First-principles data

According to PBEsol+DMFT at 600 K, paramagnetic, iron(II) bromide (C2/m, #12) (double counting: following, kelvin: 600) has a DMFT band gap in the paramagnetic phase of 3.2 eV, a largest PM-state long-lived site magnetic moment along one axis calculated with DMFT of 3.9 μ_B and a highest DMFT-calculated instantaneous local moment along the quantization axis of 3.90 μ_B.
At the r2SCAN+rVV10 level, K3Ru4P5 (P2_1/m, #11) shows a cell volume per atom of 22 A^3/atom.
At the PBE level, CaTe (F-43m) shows a D_calc of 3.11 g/cm^3, a ΔE vs. competing phases of 244 meV atom⁻¹ and an atomization energy per atom of 3.57 eV per atom. When CaTe (B1, Fm-3m) is measured, the density is 4.33 g/cm³. When CaTe (Fm-3m) is measured, the cohesive energy is 662 kJ/mol (heats of formation).
According to r2SCAN, LiNiZn2 (Fm-3m, #225) has a D_calc of 6.70 g/cm^3, a ΔE vs. competing phases of 2 meV atom⁻¹, an atomization energy per atom of 2.52 eV per atom and a density of states at the Fermi energy of 0.37 per eV per atom.